Calculations on Al₃P₂As (space group P3m1) (-0.5% strain applied along the [0001] axis) with GGA-PBE yield a min. optical phonon freq. at Γ (imag. as negative) of 53.69 cm^-1 and an ε∞ (isotropic average) of 8.578.
With LDA, we obtain for ZnSe a unit-cell parameter a of 5.565 Å, a density ρ of 5.564 g/cm³ and an average nearest-neighbor distance of 2.410 Å. When ZnSe (F-43m) is measured, a = 5.67 Å (zincblende, 300 K) and the density is 5.27 g/cm³ (Irtran 4).
With LDA, we obtain for TaMnRuAl (space group F4̄3m) ((001)-plane biaxial strain: -0.5%) an average volume per atom of 13.3 Å^3/atom.
With GGA-PBEsol, we obtain for ZrGeO₄ (space group I4̄m2) (at 6 GPa) (remark: doubtful) a harmonic mean of the directional hole effective masses of 4.553 m_e.